AlAs2In6Sb5 (Cm), neutral In vacancy (site 3 of 6), 42-atom cell, chemical potentials of the pure elements
functional: DFT-r2SCAN
formation enthalpy: 2.61 eV

AuHfPd2 (P4/mmm), neutral antisite Hf on the Au sublattice, 32 atoms per supercell
functional: DFT-HSE06
density of electronic states g(E) within roughly 0.4 eV on either side of the Fermi level: 0.327 states/eV per atom

Ca3InN3 (Cmcm), (001) surface, 10.0 Å film
functional: r2SCAN+rVV10
remark: doubtful: it includes the strain energy of another functional's geometry
E_surf: 0.82 J/m²

inverse spinel nickel manganite (Imma), neutral Ni vacancy, 28-atom cell, chemical potentials of the pure elements
functional: DFT-PBEsol
remark: doubtful: the cell isn't fully relaxed
formation enthalpy: 0.70 eV

WMo3S4Te4 (Cm), neutral Te vacancy (site 1 of 4), 24-atom cell, from the pure elements
functional: r2SCAN+rVV10
formation enthalpy: 2.29 eV

B4F4GeO6Sn (Cm)
functional: TASK
calculated band-gap energy: 6.35 eV

BGa2N2P(1 0 0) surface (Imm2), d_slab = 9.6 Å
functional: DFT-HSE06
calculated lowest direct bandgap: 2.686 eV

C8Si5Ti3 (Pm), Ge-on-C substitution (site 3 of 8), 1 of 16 replaced
functional: r2SCAN+rVV10
calculated largest gap near EF: 0.467 eV
calculated HOMO-LUMO energy gap ΔEHL: 0.467 eV

TiAl (P3m1), Hf substituting for Ti (site 1 of 5), 1 in 20
functional: r2SCAN-L
density of electronic states g(E) within roughly 0.4 eV on either side of the Fermi level: 0.866 states/eV per atom

InGa4P4As (Cm), (010) surface, 7.9 Å film
functional: DFT-HSE06
calculated lowest direct bandgap: 2.121 eV

BrCl3Mo (Immm)
functional: DFT-PBEsol
density of electronic states g(E) within roughly 0.4 eV on either side of the Fermi level: 0.576 states/eV per atom

germanium monosulfide (P6_3mc), two-dimensional crystal, 1 ML
functional: rVV10
formation enthalpy: -0.24 eV per atom

LaN2 (Fm-3m), (110) surface, 8.1 Å film
functional: MS-PBEl
calculated band-gap energy: 0.00 eV

Ca2RhNi3Sb4 (C222), Pd substituting for Ni (4-fold site), 1 in 9
functional: OFR2
remark: doubtful: it includes the strain energy of another functional's geometry
substitution energy E_sub: -0.74 eV

BeCu2I4 (I-42m)
functional: SG4
hole eff. mass (directional harmonic avg.): 0.696 m0

Cu4La3O2P4(1 0 1) surface (I4/mmm), d_slab = 11.8 Å
functional: DFT-r2SCAN
mean distance to the closest neighbouring atom: 2.342 angstrom
height difference between the highest and lowest nuclei in the film: 11.50 angstrom
shortest interatomic contact: 2.205 angstrom